Q: What does r²SCAN+rVV10 give for platinum(IV) selenide (PtSe$_2$) (R$\bar{3}$m, #166)?
A: The energy separation ΔE to the next valence band is 0.53 eV.

Task: estimate the r²SCAN+rVV10 result for CsAlP2Se2S5 (C2).
Answer: energy separation ΔE to the next valence band 0.08 eV

Q: What does r2SCAN meta-GGA give for Ba$_2$O$_3$Sr (P$\bar{3}$m1, #164)?
A: The energy separation ΔE to the next valence band is 0.01 eV.

Q: What does r²SCAN+rVV10 give for mercuric cyanamide (HgCN$_2$) (P2$_1$/c, #14)?
A: The energy separation ΔE to the next valence band is 0.00 eV.

Task: estimate the r2SCAN meta-GGA result for As$_2$HoO$_8$Rb$_3$ (P$\bar{3}$m1, #164).
Answer: energy separation ΔE to the next valence band 0.00 eV

Task: estimate the r²SCAN+rVV10 result for Cl$_6$InMgSc (P$\bar{3}$1c, #163).
Answer: energy separation ΔE to the next valence band 0.54 eV

Task: estimate the r²SCAN+rVV10 result for BaBiFS$_2$ (P4/nmm, #129).
Answer: energy separation ΔE to the next valence band 0.00 eV

Task: estimate the r2SCAN meta-GGA result for In$_4$O$_{12}$Sn$_3$ (P1, #1).
Answer: energy separation ΔE to the next valence band 0.02 eV

Task: estimate the r2SCAN meta-GGA result for BPSe$_4$ (I$\bar{4}$, #82).
Answer: energy separation ΔE to the next valence band 0.57 eV

Q: What does r2SCAN meta-GGA give for Na$_{14}$S$_9$Zn$_2$ (P$\bar{3}$, #147)?
A: The energy separation ΔE to the next valence band is 0.00 eV.

Q: What does r²SCAN+rVV10 give for C$_{13}$H$_{15}$N$_2$O$_5$PS (P$\bar{1}$, #2)?
A: The energy separation ΔE to the next valence band is 0.00 eV.

Task: estimate the r2SCAN meta-GGA result for Al$_2$CaP$_4$Sr$_2$ (C2/m, #12).
Answer: energy separation ΔE to the next valence band 0.39 eV

Q: What does r2SCAN meta-GGA give for Cs$_4$F$_{12}$Mg$_3$Sr (R$\bar{3}$m, #166)?
A: The energy separation ΔE to the next valence band is 0.04 eV.

Task: estimate the r²SCAN+rVV10 result for C$_{16}$H$_{12}$Cu$_2$HgI$_4$N$_2$S (C2/c, #15).
Answer: energy separation ΔE to the next valence band 0.00 eV

Task: estimate the r²SCAN+rVV10 result for C$_7$H$_9$Cl$_2$GaN (C2/m, #12).
Answer: energy separation ΔE to the next valence band 0.51 eV

Task: estimate the r²SCAN+rVV10 result for Br$_3$Cl$_4$Nb$_3$Se (P3m1, #156).
Answer: energy separation ΔE to the next valence band 0.00 eV

Q: What does r²SCAN+rVV10 give for CaCdCl$_6$Pb (P$\bar{3}$1c, #163)?
A: The energy separation ΔE to the next valence band is 0.34 eV.

Task: estimate the r2SCAN meta-GGA result for Rb2KHoF6 (P21/c).
Answer: energy separation ΔE to the next valence band 0.00 eV

Q: What does r²SCAN+rVV10 give for RbNaZnS2 (C2/c)?
A: The energy separation ΔE to the next valence band is 0.00 eV.

Task: estimate the r²SCAN+rVV10 result for S$_6$Tb$_3$Y (R$\bar{3}$, #148).
Answer: energy separation ΔE to the next valence band 0.00 eV

Q: What does r2SCAN meta-GGA give for neodymium hydride oxide (NdHO) (P4/nmm, #129)?
A: The energy separation ΔE to the next valence band is 0.58 eV.

Task: estimate the r²SCAN+rVV10 result for CaCs$_2$MgP$_2$ (P$\bar{4}$m2, #115).
Answer: energy separation ΔE to the next valence band 0.00 eV

Task: estimate the r2SCAN meta-GGA result for F$_6$Fr$_2$NaY (Fm$\bar{3}$m, #225).
Answer: energy separation ΔE to the next valence band 0.00 eV

Task: estimate the r²SCAN+rVV10 result for Li4Ce3Se8 (R-3m).
Answer: energy separation ΔE to the next valence band 0.12 eV